At the TASK level, nitrogen substituting for oxygen near the interface of amorphous HfO2 on amorphous In3GaZn2O8 (6.4 angstroms inside the In3GaZn2O8 (amorphous) from interface 1) (remark: one site in one model; shallow levels aren't counted; includes a wider rearrangement of the stack; a more oxidized form may be more stable; its depth differs with its charge) shows an energetically favored charge state with the Fermi level at the top of the valence band of amorphous In3GaZn2O8 of 5 e.
At the HSE06 level, Zn on Al's site near the interface of amorphous Al2O3 on amorphous In3GaZn2O8 (0.3 Å into the amorphous Al2O3 from interface 1, at a site bonded to 4 O) (remark: one site in one model; shallow levels aren't counted) shows an energetically favored charge state with the Fermi level at the top of the valence band of amorphous In3GaZn2O8 of 1 e and a stable charge state with the Fermi level at the conduction band minimum of a-In3GaZn2O8 of -1 e.